Computed values

Q: What does TM give for Mn2FeOsSi8 (I4/mmm) (remark: doubtful: the cell and its end members may not have kept one structure)?
A: The ΔE_mix vs. P4/mmm MnFeSi4 and P4/mmm MnOsSi4 is 9.556 meV per atom.